| compound | case | method | remark | quadrupole coupling C_Q of ⁶⁷Zn [MHz] |
|---|---|---|---|---|
| amorphous InGaZnO4 | Zn atom (bonded to 3 O; to 4 O without the defect; 1.76 Å from the defect) at an O vacancy (charge 0; the missing O was bonded to 1 In and 3 Zn; nearest metals Zn at 1.6 Å, Zn at 1.8 Å, In at 1.9 Å, Zn at 2.5 Å and Ga at 3.3 Å) | HSE06 on r2SCAN geometries | such values missed their lab check; a learned potential made the glass | 22.0 |